A Zn atom (bonded to 4 O; 3.48 Å from the defect) at interstitial H (charge -1; as a hydroxyl; nearest metals Zn at 2.2 Å, In at 2.4 Å, Zn at 2.4 Å, Zn at 2.7 Å and Zn at 3.0 Å) in a-InGaZnO (In:Ga:Zn = 1:1:2) was studied in r²SCAN (remark: not checked against measurements; a learned potential made the glass; it may ionize in a larger cell; metals trap two of the electrons, and in HSE06 such forms are almost never as stable as charge +1; without the cell's charged background, about 0.2 eV higher per unit of positive charge; with the core hole its sign may differ), where its initial-state Zn 1s binding-energy shift (relative to its element's mean in the defect-free film) equals -0.17 eV and its initial-state Zn 1s binding-energy shift (relative to the same atom without the defect) equals -0.01 eV.

Within r²SCAN, a Zn atom (bonded to 4 O; 3.76 Å from the defect) at interstitial H (charge +1; as a hydroxyl; nearest metals Zn at 2.2 Å, Zn at 2.3 Å, Zn at 2.5 Å, Zn at 2.7 Å and Zn at 2.7 Å) in amorphous In-Zn-O with In:Zn = 1:3 (remark: not checked against measurements; a learned potential made the glass; without the cell's charged background, about 0.2 eV higher per unit of positive charge; with the core hole its sign may differ) is found to have an initial-state Zn 1s binding-energy shift (relative to its element's mean in the defect-free film) of 0.11 eV and an initial-state Zn 1s binding-energy shift (relative to the same atom without the defect) of -0.10 eV.

Within r²SCAN, a Zn atom (bonded to 4 O; 3.75 Å from the defect) at an O vacancy holding one H (charge +1; as H on metal; the missing O was bonded to 2 In and 1 Ga; nearest metals In at 1.9 Å, In at 2.1 Å, Ga at 2.8 Å, Zn at 3.3 Å and Ga at 3.4 Å) in a-InGaZnO (In:Ga:Zn = 1:3:2) (remark: not checked against measurements; a learned potential made the glass; without the cell's charged background, about 0.2 eV higher per unit of positive charge; with the core hole its sign may differ) is found to have an initial-state Zn 1s binding-energy shift (relative to its element's mean in the defect-free film) of 0.20 eV and an initial-state Zn 1s binding-energy shift (relative to the same atom without the defect) of 0.18 eV.

Within r²SCAN, a Zn atom (bonded to 5 O; 3.92 Å from the defect) at an O vacancy holding two H (charge 0; as two H on metals; the missing O was bonded to 3 Ga and 1 Zn; nearest metals Ga at 1.7 Å, Ga at 2.0 Å, Ga at 2.4 Å, Zn at 2.7 Å and Ga at 3.5 Å) in a-InGaZnO (In:Ga:Zn = 1:4:1) (remark: not checked against measurements; a learned potential made the glass; with the core hole its sign may differ) is found to have an initial-state Zn 1s binding-energy shift (relative to its element's mean in the defect-free film) of -0.34 eV and an initial-state Zn 1s binding-energy shift (relative to the same atom without the defect) of 0.07 eV.

Within r²SCAN, a Zn atom (neighbours O at 1.91, 1.93, 1.93 and 2.04 Å; nearest metal In at 2.76 Å) in amorphous In-Zn-O with In:Zn = 5:1 (defect-free, melt-quenched sample 4) (remark: not checked against measurements; a learned potential made the glass) is found to have an initial-state Zn 1s binding-energy shift (relative to its element's mean in the defect-free film) of 0.04 eV.

A Zn atom (bonded to 5 O; 3.78 Å from the defect) at interstitial H (charge -1; as H on metal; nearest metals Zn at 1.7 Å, In at 1.9 Å, Zn at 2.6 Å, In at 3.2 Å and In at 3.3 Å) in amorphous In-Ga-Zn oxide (In:Ga:Zn = 5:1:3) was studied in r²SCAN (remark: not checked against measurements; a learned potential made the glass; usually not the lowest form at this charge; includes a lasting rearrangement of the glass; without the cell's charged background, about 0.2 eV higher per unit of positive charge; with the core hole its sign may differ), where its initial-state Zn 1s binding-energy shift (relative to its element's mean in the defect-free film) equals -0.14 eV and its initial-state Zn 1s binding-energy shift (relative to the same atom without the defect) equals -0.15 eV.

A Zn atom (bonded to 5 O; to 4 O without the defect; 2.42 Å from the defect) at interstitial H (charge -1; as a hydroxyl; nearest metals Zn at 2.2 Å, Zn at 2.4 Å, Zn at 2.4 Å, Zn at 2.5 Å and Zn at 2.6 Å) in amorphous Ga-Zn oxide (Ga:Zn = 1:2) was studied in r²SCAN (remark: not checked against measurements; a learned potential made the glass; metals trap two of the electrons, and in HSE06 such forms are almost never as stable as charge +1; includes a lasting rearrangement of the glass; without the cell's charged background, about 0.2 eV higher per unit of positive charge; with the core hole its sign may differ), where its initial-state Zn 1s binding-energy shift (relative to its element's mean in the defect-free film) equals -0.17 eV and its initial-state Zn 1s binding-energy shift (relative to the same atom without the defect) equals -0.01 eV.

Within r²SCAN, a Zn atom (bonded to 4 O; 2.35 Å from the defect) at interstitial H (charge +1; as a hydroxyl; nearest metals Zn at 2.3 Å, Ga at 2.6 Å, In at 2.6 Å, In at 2.7 Å and Ga at 2.9 Å) in a-InGaZnO (In:Ga:Zn = 2:3:1) (remark: not checked against measurements; a learned potential made the glass; without the cell's charged background, about 0.2 eV higher per unit of positive charge; with the core hole its sign may differ) is found to have an initial-state Zn 1s binding-energy shift (relative to its element's mean in the defect-free film) of 0.26 eV and an initial-state Zn 1s binding-energy shift (relative to the same atom without the defect) of 0.36 eV.

Within r²SCAN, a Zn atom (bonded to 4 O; 3.64 Å from the defect) at an O vacancy holding two H (charge +2; as one H on metal and a hydroxyl; the missing O was bonded to 2 Ga and 1 Zn; nearest metals Ga at 1.7 Å, Ga at 1.9 Å, Zn at 2.3 Å, Zn at 2.7 Å and Ga at 3.4 Å) in amorphous Ga-Zn-O with Ga:Zn = 1:1 (remark: not checked against measurements; a learned potential made the glass; without the cell's charged background, about 0.2 eV higher per unit of positive charge; with the core hole its sign may differ) is found to have an initial-state Zn 1s binding-energy shift (relative to its element's mean in the defect-free film) of 0.07 eV and an initial-state Zn 1s binding-energy shift (relative to the same atom without the defect) of 0.10 eV.

A Zn atom (bonded to 4 O; 4.00 Å from the defect) at an O vacancy holding two H (charge +2; as one H on metal and a hydroxyl; the missing O was bonded to 2 In and 2 Zn; nearest metals Zn at 1.9 Å, Zn at 1.9 Å, In at 2.6 Å, In at 2.9 Å and Zn at 3.3 Å) in amorphous In-Zn-O with In:Zn = 1:5 was studied in r²SCAN (remark: not checked against measurements; a learned potential made the glass; without the cell's charged background, about 0.2 eV higher per unit of positive charge; with the core hole its sign may differ), where its initial-state Zn 1s binding-energy shift (relative to its element's mean in the defect-free film) equals -0.08 eV and its initial-state Zn 1s binding-energy shift (relative to the same atom without the defect) equals 0.04 eV.

Within r²SCAN, a Zn atom (bonded to 4 O; 3.98 Å from the defect) at an O vacancy holding one H (charge -1; as H on metal; the missing O was bonded to 3 Zn; nearest metals Zn at 1.7 Å, Zn at 1.7 Å, Zn at 2.8 Å, Zn at 3.1 Å and In at 3.1 Å) in amorphous In-Zn-O with In:Zn = 1:2 (remark: not checked against measurements; a learned potential made the glass; it may ionize in a larger cell; metals trap two of the electrons, and in HSE06 such forms are almost never as stable as charge +1; includes a lasting rearrangement of the glass; without the cell's charged background, about 0.2 eV higher per unit of positive charge; with the core hole its sign may differ) is found to have an initial-state Zn 1s binding-energy shift (relative to its element's mean in the defect-free film) of -0.27 eV and an initial-state Zn 1s binding-energy shift (relative to the same atom without the defect) of -0.23 eV.

A Zn atom (bonded to 4 O; 3.92 Å from the defect) at interstitial H (charge +1; as a hydroxyl; nearest metals Zn at 2.4 Å, Zn at 2.4 Å, Zn at 2.5 Å, Zn at 2.6 Å and Zn at 2.8 Å) in amorphous Ga-Zn oxide (Ga:Zn = 1:5) was studied in r²SCAN (remark: not checked against measurements; a learned potential made the glass; includes a lasting rearrangement of the glass; without the cell's charged background, about 0.2 eV higher per unit of positive charge; with the core hole its sign may differ), where its initial-state Zn 1s binding-energy shift (relative to its element's mean in the defect-free film) equals -0.04 eV and its initial-state Zn 1s binding-energy shift (relative to the same atom without the defect) equals -0.17 eV.

Within r²SCAN, a Zn atom (bonded to 4 O; 2.51 Å from the defect) at interstitial H (charge +1; as a hydroxyl; nearest metals Ga at 2.5 Å, Zn at 2.5 Å, Zn at 2.6 Å, In at 2.8 Å and Ga at 3.0 Å) in amorphous In-Ga-Zn oxide (In:Ga:Zn = 1:2:1) (remark: not checked against measurements; a learned potential made the glass; without the cell's charged background, about 0.2 eV higher per unit of positive charge; with the core hole its sign may differ) is found to have an initial-state Zn 1s binding-energy shift (relative to its element's mean in the defect-free film) of 0.14 eV and an initial-state Zn 1s binding-energy shift (relative to the same atom without the defect) of 0.07 eV.

A Zn atom (neighbours O at 1.88, 2.00 and 2.06 Å; H at 1.62 Å; nearest metal In at 3.02 Å; 1.62 Å from the defect) at an O vacancy holding one H (charge -1; as H on metal; the missing O was bonded to 3 In and 1 Zn; nearest metals In at 1.9 Å, Zn at 2.2 Å, In at 2.3 Å, In at 2.5 Å and Ga at 3.2 Å) in a-InGaZnO (In:Ga:Zn = 4:1:1) was studied in r²SCAN (remark: not checked against measurements; a learned potential made the glass; it may ionize in a larger cell; metals trap two of the electrons, and in HSE06 such forms are almost never as stable as charge +1; without the cell's charged background, about 0.2 eV higher per unit of positive charge; with the core hole its sign may differ), where its initial-state Zn 1s binding-energy shift (relative to its element's mean in the defect-free film) equals 0.01 eV and its initial-state Zn 1s binding-energy shift (relative to the same atom without the defect) equals 0.32 eV.

A Zn atom (bonded to 5 O; 3.20 Å from the defect) at interstitial H (charge -1; as a hydroxyl; nearest metals In at 2.5 Å, Zn at 2.5 Å, In at 2.6 Å, In at 2.7 Å and In at 3.0 Å) in amorphous In-Zn-O with In:Zn = 2:1 was studied in r²SCAN (remark: not checked against measurements; a learned potential made the glass; it may ionize in a larger cell; metals trap two of the electrons, and in HSE06 such forms are almost never as stable as charge +1; without the cell's charged background, about 0.2 eV higher per unit of positive charge; with the core hole its sign may differ), where its initial-state Zn 1s binding-energy shift (relative to its element's mean in the defect-free film) equals -0.56 eV and its initial-state Zn 1s binding-energy shift (relative to the same atom without the defect) equals 0.19 eV.

A Zn atom (bonded to 4 O; 2.92 Å from the defect) at an O vacancy with one H 2.1 Å away (charge -1; as H on metal; the missing O was bonded to 1 Ga and 2 Zn; the metals nearest to the vacant site are Zn at 1.4 Å, Ga at 1.6 Å, Zn at 2.8 Å, Zn at 3.4 Å and Zn at 3.6 Å) in InGaZnO4 in the amorphous phase was studied in r²SCAN (remark: not checked against measurements; a learned potential made the glass; metals trap two of the electrons, and in HSE06 such forms are almost never as stable as charge +1; without the cell's charged background, about 0.2 eV higher per unit of positive charge; with the core hole its sign may differ), where its initial-state Zn 1s binding-energy shift (relative to its element's mean in the defect-free film) equals 0.08 eV and its initial-state Zn 1s binding-energy shift (relative to the same atom without the defect) equals -0.19 eV.

A Zn atom (bonded to 4 O; 3.07 Å from the defect) at interstitial H (charge +1; as a hydroxyl; nearest metals Ga at 2.4 Å, Ga at 2.4 Å, Ga at 2.5 Å, Ga at 2.9 Å and Zn at 3.1 Å) in amorphous Ga-Zn-O with Ga:Zn = 5:1 was studied in r²SCAN (remark: not checked against measurements; a learned potential made the glass; without the cell's charged background, about 0.2 eV higher per unit of positive charge; with the core hole its sign may differ), where its initial-state Zn 1s binding-energy shift (relative to its element's mean in the defect-free film) equals -0.42 eV and its initial-state Zn 1s binding-energy shift (relative to the same atom without the defect) equals 0.07 eV.

Within r²SCAN, a Zn atom (bonded to 5 O; 3.65 Å from the defect) at an O vacancy (charge +2; the missing O was bonded to 2 Ga and 1 Zn; nearest metals Ga at 2.0 Å, Ga at 2.3 Å, Zn at 2.5 Å, Ga at 3.1 Å and Ga at 3.4 Å) in amorphous Ga-Zn-O with Ga:Zn = 2:1 (remark: not checked against measurements; a learned potential made the glass; includes a lasting rearrangement of the glass; without the cell's charged background, about 0.2 eV higher per unit of positive charge; with the core hole its sign may differ) is found to have an initial-state Zn 1s binding-energy shift (relative to its element's mean in the defect-free film) of 0.41 eV and an initial-state Zn 1s binding-energy shift (relative to the same atom without the defect) of 0.14 eV.

Within r²SCAN, a Zn atom (bonded to 5 O; 2.48 Å from the defect) at an O vacancy (charge 0; the missing O was bonded to 1 In, 2 Ga and 1 Zn; nearest metals Ga at 1.8 Å, In at 1.8 Å, Zn at 2.5 Å, Ga at 2.5 Å and Ga at 3.5 Å) in a-InGaZnO (In:Ga:Zn = 3:2:1) (remark: not checked against measurements; a learned potential made the glass; with the core hole its sign may differ) is found to have an initial-state Zn 1s binding-energy shift (relative to its element's mean in the defect-free film) of 0.43 eV and an initial-state Zn 1s binding-energy shift (relative to the same atom without the defect) of 0.18 eV.

Within r²SCAN, a Zn atom (bonded to 4 O; to 5 O without the defect; 2.52 Å from the defect) at interstitial H (charge -1; as a hydroxyl; nearest metals Zn at 2.5 Å, Zn at 2.5 Å, In at 2.7 Å, Zn at 2.7 Å and Zn at 2.8 Å) in amorphous In-Ga-Zn oxide (In:Ga:Zn = 1:1:4) (remark: not checked against measurements; a learned potential made the glass; metals trap two of the electrons, and in HSE06 such forms are almost never as stable as charge +1; includes a lasting rearrangement of the glass; without the cell's charged background, about 0.2 eV higher per unit of positive charge; with the core hole its sign may differ) is found to have an initial-state Zn 1s binding-energy shift (relative to its element's mean in the defect-free film) of 0.05 eV and an initial-state Zn 1s binding-energy shift (relative to the same atom without the defect) of -0.34 eV.

A Zn atom (bonded to 3 O and 1 H; to 4 O without the defect; 1.99 Å from the defect) at an O vacancy holding two H (charge +2; as one H on metal and a hydroxyl; the missing O was bonded to 1 In, 2 Ga and 1 Zn; nearest metals Ga at 1.7 Å, Zn at 2.0 Å, In at 2.2 Å, Ga at 2.9 Å and In at 3.8 Å) in a-InGaZnO (In:Ga:Zn = 2:1:1) was studied in r²SCAN (remark: not checked against measurements; a learned potential made the glass; without the cell's charged background, about 0.2 eV higher per unit of positive charge; with the core hole its sign may differ), where its initial-state Zn 1s binding-energy shift (relative to its element's mean in the defect-free film) equals 0.94 eV and its initial-state Zn 1s binding-energy shift (relative to the same atom without the defect) equals 0.61 eV.